First-principles data

Q: What does PBEsol+SOC give for TaRu3 (#221)?
A: The density of states within about 0.2 eV of the Fermi energy is 1.100 states/eV per atom, the average band velocity magnitude at E_F is 4.785 10⁵ m/s, the G_H is 146.2 GPa, the E_VRH is 378.2 GPa, the single-crystal elastic constant C11 is 436.7 GPa and the single-crystal elastic constant C12 is 238.8 GPa.

Q: What does r²SCAN give for Cd2WNbN4 (#187) (at 10 GPa)?
A: The V/N is 11.2 Å3/atom.

Q: What does PET-OMat-S (machine-learned potential) give for thallium hexachlorostannate (Tl2SnCl6) (#225) (ε_biax = +1.5% in the (001) plane, all other strains zero)?
A: The total energy per atom referenced to zero strain is 1.021 meV per atom and the average in-plane normal stress (+ tensile, − compressive) is 0.352 GPa.

Q: What does LDA give for LiCa2AgCl6 (#146) (remark: doubtful)?
A: The hole conductivity effective mass (directional harmonic mean) is 3.182 m_e.

Q: What does r²SCAN give for Hf3Ti2In3 (#71) (applied [001]–[100] shear of +2.4%)?
A: The density of states within about 0.2 eV of the Fermi energy is 0.738 states/eV per atom, the total energy per atom referenced to zero strain is 2.743 meV per atom and the shear stress component is 1.800 GPa.

Q: What does GGA-PBEsol give for Ge2STe (R3m) (-0.75% biaxial strain in the (0001) plane)?
A: The lattice strain perpendicular to the (0001) planes is 0.784 %.

Q: What does PET-MAD-S 1.6+D3(BJ) (machine-learned potential) give for Bi3SbSe2Te4 (#6) (under biaxial strain of -2% in the (010) plane)?
A: The V/N is 31.3 Å3/atom.

Q: What does GGA-PBEsol give for Fe2PdB2 (P4/mbm) (remark: without LO-TO splitting)?
A: The highest phonon wavenumber at q = 0 (without LO–TO splitting) is 681 cm^-1.

Task: estimate the rVV10 result for C16H8Br8GaS4Se8 (C2/c) (-1% uniaxial strain along [001]).
Answer: density of states within about 0.4 eV of the Fermi energy 0.074 states/eV per atom

Task: estimate the LDA result for cadmium cyanamide (CdCN2) (#166) (remark: doubtful).
Answer: hole conductivity effective mass (directional harmonic mean) 0.812 m_e

Task: estimate the LDA result for CuCd2GaSe4 (#31) (remark: doubtful: it includes the strain energy of another functional's geometry).
Answer: heat of formation -0.46 eV per atom

Task: estimate the GGA-PBEsol result for MnMoIr6 (P-6m2) (spins parallel).
Answer: net spin moment 0.29 μB per atom

Q: What does GGA-PBEsol give for LaOs2In2B (P4/mmm)?
A: The V/N is 18.4 Å3/atom.

Task: estimate the GGA-PBEsol result for MgHg3Se3Te (P3m1).
Answer: heat of formation -0.42 eV per atom

Q: What does TM give for Ca2Si3O8 (#12) (remark: doubtful: it includes the strain energy of another functional's geometry)?
A: The heat of formation is -2.96 eV per atom.

Task: estimate the PET-OMat-S (machine-learned potential) result for Cu3HgZn (#15).
Answer: bulk modulus 107 GPa